Simulation summary

When FeAsSe (P21/c) is measured, the band gap is 0.6 eV (arsenopyrite type, ceramic, thermal gap, from resistivity at 600-900 K, resistivity vs temperature). HSE06 hybrid DFT predicts that monoclinic FeAsSe [P21/c, no. 14] has a theoretical band gap of 1.26 eV. DFT (PBEsol) predicts that orthorhombic ZrPtGe [Pnma, no. 62] has an incompressibility of 187 GPa. DFT (PBEsol) gives Fe2CoMn3 [P2/m] (-1.5% biaxial strain in the (010) plane, other dimensions held) a net spin moment of 0.00 μB per atom. DFT-LDA gives orthorhombic CrNiSi [Pnma, no. 62] (spins parallel) a net spin moment of 0.51 μB per atom. r2SCAN+rVV10 gives trigonal Ta2AgTe4 [P3m1, no. 156] an enthalpy of formation of -0.27 eV per atom. DFT (PBEsol) gives orthorhombic CoIn2 [Fddd, no. 70] (+1.5% uniaxial strain along [001], other dimensions held) a density of states within about 0.4 eV of the Fermi energy of 0.967 states/eV per atom, an elastic strain energy of 2.308 meV/atom and a uniaxial normal stress (compression negative) of 2.706 GPa. M06-SX gives cubic Cu7Cd [Fm-3m, no. 225] (at 20 GPa) a density of states within about 0.2 eV of the Fermi energy of 0.196 states/eV per atom. PBEsol+U predicts that trigonal KNiGaF6 [P312, no. 149] has a net spin moment of 0.22 μB per atom.